Crystal, Space group, Case, Method, Remark, Emission FWHM at 0 K for hole capture in charge state -1 [eV]
monoclinic hafnium oxide, "P21/c, #14", "(Ti_Hf–H_i) defect complex, net spin 1 μB at charge 0 and 0 μB at charge -1, in a metastable form at charge 0", DD-r²SCAN, one charge is never the lowest (negative U); a lower electronic state was found; one vibration describes it poorly; the host also self-traps holes; such values missed their lab check, 0.55
4H-silicon carbide, -, "(S_C–N_i) defect complex, on the hexagonal site of C, net spin 1 μB at charge 0 and 0 μB at charge -1, in a metastable form at charge -1", hybrid DFT (HSE06), one charge is never the lowest (negative U); one charge would lose its carrier to a band; such values missed their lab check, 0.42